formula & theory & remark & result \\
\hline
a-Ti$_{0.50}$Si$_{0.50}$/Si contact sample #7 with Si-site As in the film (site #3, neighbors 7 × Ti, 1 × Si) & HSE06 + SOC & - & segregation energy from the bulk -1.04 eV; shift of the electron barrier -0.008 eV \\
oxygen on a monolayer of Mo on Rh on Ru(0001) & the mean of r²SCAN and BEEF-vdW & a layer is far from its own lattice & O adsorption energy from 1/2 to 1 ML -3.58 eV; energy of swapping the top two layers under oxygen 0.68 eV/atom \\
O/Re/Os/Re(0001) at -1% strain & r²SCAN (our DFT code, four layers) & - & O adsorption energy at 1/4 ML -3.72 eV; upright O vibration at 1/4 ML 547 cm⁻¹ \\
oxygen on Ni(111) at -2.5% strain & r²SCAN (our DFT code, four layers) & - & O adsorption energy from 1/2 to 1 ML 0.39 eV \\
a Σ11(113) grain boundary in Cu & LDA (CP2K, unrelaxed, basis: double-ζ polarised, mesh ang: 24, reach ang: 12, transmission mesh ang: 130) & - & specific resistance 0.06 fΩ m² \\
Σ27(115) grain boundary in Cu with substitutional S at the loose site & r²SCAN (our DFT code, on a learned potential's structure, mesh ang: 45) & - & segregation energy per defect -0.37 eV; boundary energy 0.45 J/m² \\
Se-on-Ge defect in atomic layer 3 (site 3, next to 3 Ge and 1 Si atoms) of the Si$_{0.5}$Ge$_{0.5}$/amorphous Ti$_{0.62}$(Si,Ge)0.38 junction, sample 4 & a tunnelling model on HSE06 + SOC & - & log10 of the contact resistivity in Ω cm² -9.15 \\
Si/amorphous Ti$_{0.50}$Si$_{0.50}$ interface (sample 11) with B in place of Si at site 1 of layer 2 (neighboring atoms: 1 Ti and 4 Si) & HSE06 + SOC & - & segregation energy from the bulk -0.69 eV; shift of the electron barrier 0.100 eV \\
cesium jump from O-site NH via Si⁴⁺ to O, around site 116 (Si-O-Si bond angles 154° and 141°) in model A of the amorphous SiO$_{2}$ network & PET-MAD (a learned potential) & - & energy change in the hop 1.26 eV \\
O/Zr/Hf/Zr(0001) at -1.3% strain & HSE06 (VASP, free layers: 3, k points: 12, layers: 6) & - & O adsorption energy at 1/4 ML -6.14 eV; change in work function at 1/4 ML -0.40 eV \\
oxygen on a monolayer of Pd on Au(111), after 30 L of O2 at 200 K & kinetic Monte Carlo on r²SCAN (VASP) & - & oxygen coverage 0.22 ML \\
adsorbed oxygen on a single-layer Tc skin on Pd(111) (slab strained by +1.7%) & r²SCAN (VASP, free layers: 2, k points: 12, layers: 4) & - & O adsorption energy at 1/4 ML -4.22 eV; O adsorption energy from 1/4 to 1/2 ML -3.70 eV \\
the reaction of HF with (HO)2Si in an H-capped Si2O2 ring & CCSD(T) at the basis limit & - & barrier 0.491 eV; reaction energy -1.669 eV \\
S-decorated Σ11(113) boundary in Mo (interstitial position 2) & r²SCAN (our DFT code, on a learned potential's structure) & - & specific resistance 1.037 fΩ m² \\
Si hopping along Si⁰-Si²⁺-NH(for O) at a Si(001)/SiO2 interface, model A (entry 19: Si-Si 2.35 Å, Si-O-Si 139°) & HSE06 (CP2K, on relaxed structures, arrangements: 3, auxiliary basis: admm-tz2p, mesh basis: TZV2P) & - & energy change in the hop -0.740 eV \\
Σ5(310) CSL boundary in Rh decorated with O at interstice no. 1 & r²SCAN & - & excess volume 0.580 Å; specific resistance 0.465 fΩ m² \\